formula, symmetry, case, measured, functional, remark, result
Pt3Co3FeMn, "R-3m, no. 166", -, -, PBEsol, -, density of states within about 0.2 eV of the Fermi level 0.976 states/eV per atom; spin polarisation near the Fermi level -42.51 %; largest spin moment on one atom 3.031 μB
eta-Sn4Au, "Ccce, no. 68", -, -, r2SCAN, -, density of states within about 0.2 eV of the Fermi level 0.411 states/eV per atom
Ru2TiTa, "P4/mmm, no. 123", [110]–[001] shear strain: +4.5%, -, r2SCAN, doubtful, density of states within about 0.2 eV of the Fermi level 0.792 states/eV per atom
Pb2Co2Y, "I4/mmm, no. 139", -, -, r2SCAN, -, density of states within about 0.2 eV of the Fermi level 0.819 states/eV per atom; spin polarisation near the Fermi level -49.45 %; largest spin moment on one atom 1.377 μB
ZrTi2CrC4, C2/m, +0.5% biaxial strain in the (001) plane, -, PBEsol, -, "density of states within about 0.2 eV of the Fermi level 0.436 states/eV per atom; spin polarisation near the Fermi level 42.62 %; largest spin moment on one atom 1.309 μB; energy relative to the unstrained cell 0.747 meV/atom; mean in-plane stress, positive in tension 2.582 GPa"
TiNaSSe, "Pmm2, no. 25", -, -, LDA, -, density of states within about 0.2 eV of the Fermi level 0.811 states/eV per atom; mean Fermi velocity 1.533 10⁵ m/s; spin polarisation near the Fermi level 46.21 %; largest spin moment on one atom 0.630 μB
TaZr2HfSi4, "Pmmm, no. 47", at 4.5 GPa, -, PBEsol, -, density of states within about 0.2 eV of the Fermi level 0.484 states/eV per atom
B2 PdTi, -, -, -, SCAN, -, density of states within about 0.2 eV of the Fermi level 1.315 states/eV per atom; mean Fermi velocity 3.893 10⁵ m/s
Fe5Co4Ni, P4/mmm, "+1% biaxial strain in the (001) plane, other dimensions held", -, PBEsol, -, "density of states within about 0.2 eV of the Fermi level 0.938 states/eV per atom; spin polarisation near the Fermi level -69.82 %; largest spin moment on one atom 2.741 μB; mean in-plane stress, positive in tension 4.421 GPa"
sodium ferrite, "R-3m, no. 166", +1.6% axial strain in the [0001] direction, "unstrained NaFeO2 (β, Pna21): ordered moment = 4.2 μB (for Fe, 290 K)", LDA, -, "density of states within about 0.2 eV of the Fermi level 0.889 states/eV per atom; mean Fermi velocity 0.490 10⁵ m/s; spin polarisation near the Fermi level -100 %; largest spin moment on one atom 0.854 μB; energy relative to the unstrained cell 1.566 meV/atom; uniaxial stress, positive in tension 3.256 GPa"
Ni2PBr, P3m1, -, -, revTPSS, -, density of states within about 0.2 eV of the Fermi level 0.913 states/eV per atom; mean Fermi velocity 2.644 10⁵ m/s; spin polarisation near the Fermi level -45.39 %; largest spin moment on one atom 0.667 μB
HfWCSi, R3m, -, -, LDA, -, density of states within about 0.2 eV of the Fermi level 0.311 states/eV per atom; mean Fermi velocity 3.543 10⁵ m/s
GaAuSeTe, -, 2D form, -, PBEsol, -, density of states within about 0.2 eV of the Fermi level 0.604 states/eV per atom; mean in-plane Young's modulus of the sheet 47.84 N/m
AgLi3Nd2, "R-3m, no. 166", +3% axial strain in the [0001] direction, -, PBEsol, "doubtful: the cells may be in different spin or electronic states, so their differences needn't come from the stated change", density of states within about 0.2 eV of the Fermi level 2.676 states/eV per atom; spin polarisation near the Fermi level 73.60 %; largest spin moment on one atom 3.414 μB; energy relative to the unstrained cell 0.092 meV/atom
fluorite-type cobalt disilicide, -, under biaxial strain of +2% in the (001) plane, -, PBE, -, density of states within about 0.2 eV of the Fermi level 0.350 states/eV per atom; mean Fermi velocity 7.291 10⁵ m/s
SnGaAs2, "R-3m, no. 166", at 7.5 GPa, -, PBE, -, density of states within about 0.2 eV of the Fermi level 0.375 states/eV per atom
ordered GaAs0.5Sb0.5, "Pmm2, no. 25", at the lattice parameters of Al2AsSb, -, WC, -, density of states within about 0.2 eV of the Fermi level 0.375 states/eV per atom
Ni2PtCoSi4, "Pm, no. 6", under biaxial strain of +2% in the (001) plane, -, LDA, -, density of states within about 0.2 eV of the Fermi level 0.293 states/eV per atom
PtPdAu2, P2/m, +1.5% uniaxial strain along [001], -, rev-vdW-DF2, -, density of states within about 0.2 eV of the Fermi level 0.656 states/eV per atom; mean Fermi velocity 4.845 10⁵ m/s
Re3C, "Cmcm, no. 63", at 6 GPa, -, LDA, -, density of states within about 0.2 eV of the Fermi level 0.291 states/eV per atom
orthorhombic copper germanium selenide, "Imm2, no. 44", under biaxial strain of +1% in the (001) plane, -, PBEsol, -, density of states within about 0.2 eV of the Fermi level 0.162 states/eV per atom; energy relative to the unstrained cell 0.754 meV/atom
Ni3PdSi4, "R3, no. 146", -, -, PBE, -, density of states within about 0.2 eV of the Fermi level 0.359 states/eV per atom
ordered Zr0.25Ti0.75N, "Pm-3m, no. 221", -2% axial strain in the [001] direction, -, RPBE, -, "density of states within about 0.2 eV of the Fermi level 0.439 states/eV per atom; energy relative to the unstrained cell 5.607 meV/atom; uniaxial stress, positive in tension -9.491 GPa"
Ti2CSi, "R-3m, no. 166", under biaxial strain of +0.75% in the (10-10) plane, -, RPBE, -, "density of states within about 0.2 eV of the Fermi level 0.525 states/eV per atom; mean Fermi velocity 3.774 10⁵ m/s; energy relative to the unstrained cell 1.630 meV/atom; mean in-plane stress, positive in tension 2.268 GPa"